DFT results

At the r2SCAN level, orthorhombic ZnNi3Sr3 [Cmcm] shows a Ni 3d orbital occupancy per atom of 9.1, a mean energy of the filled nickel 3d states measured from the Fermi level of -1.44 eV, a Zn 3d orbital occupancy per atom of 10 and a mean energy of the filled zinc 3d states measured from the Fermi level of -7.24 eV.
At the r2SCAN level, orthorhombic IrNiMnNb [Pmmm] shows a magnetization of 0.59 T and a spin polarisation at the Fermi level of -77 %.
According to r2SCAN+rVV10, BaYTe2 [R-3m] has an avg. Bader vol. (Ba) of 29.1 Å^3, an avg. Bader vol. (Y) of 17.6 Å^3 and an avg. Bader vol. (Te) of 46.1 Å^3.
According to r2SCAN, monoclinic Nb4Ti2C3As3 [C2/c] has a bulk resistivity times mean free path along the axis where the product is largest of 23.3 ×10⁻¹⁶ Ω m².
According to r2SCAN, tetragonal Co4La [I4/mmm] has a magnetization of 0.97 T and a spin polarisation at the Fermi level of -50 %.
According to r2SCAN, monoclinic In2Au5Ge2 [C2/m] has an Im ε_inter at ħω = 0.5 eV of 95, an Im ε_inter at ħω = 0.75 eV of 82, an Im ε_inter at ħω = 1 eV of 55, an Im ε_inter at ħω = 1.25 eV of 40, an Im ε_inter at ħω = 1.5 eV of 30 and an Im ε_inter at ħω = 2 eV of 20.
According to r2SCAN, trigonal ZnCu2Sc3 [P-3m1] has a nearest-neighbour bond length d(Sc–Cu) of 2.78 Å and a nearest-neighbour bond length d(Sc–Zn) of 2.83 Å.
According to r2SCAN, tetragonal Ga2Ni9Fe [P4/mmm] has a net magnetic moment μ of 0.61 Bohr magnetons per atom.
At the r2SCAN level, double perovskite OsLa2NaO6 shows an avg. Bader vol. (Na) of 7.2 Å^3, an avg. Bader vol. (La) of 18.3 Å^3, an avg. Bader vol. (Os) of 10.6 Å^3 and an avg. Bader vol. (O) of 13.4 Å^3.
At the r2SCAN level, trigonal RuTiBaO6 [P312] shows an electron band mass of 5.60 m_0.
At the r2SCAN level, monoclinic Sn7Au2Ni4 [C2/m] (remark: metallic, and in good metals electrons carry most of the heat) shows a B/G of 2.27, a longitudinal wave velocity of 4.13 km s⁻¹, a transverse sound velocity of 2.18 km s⁻¹, a Debye sound velocity vD of 2.43 km s⁻¹, a θD of 270 K and a minimum lattice contribution to the thermal conductivity of 0.66 W/(m·K).
According to r2SCAN, rhombohedral YSr2AsO6 [R-3] has a density of states effective mass for electrons of 1.2 m_0, a CB effective density of states at 300 K of 3.1e+19 cm⁻³, a splitting between the lowest and second-lowest conduction bands of 1.95 eV, an effective mass (holes) of 2.6 m_0, a hole density-of-states effective mass of 9.3 m_0 and a Nv at 300 K of 7.1e+20 cm⁻³.